Computed values

## (100) Rb$_{4}$IrO$_{4}$ surface (I4/m, #87), film 12.2 angstroms in thickness
r2SCAN+D3(BJ)-ATM results
remark: not the ground state
conduction band minimum below the vacuum level: 1.01 eV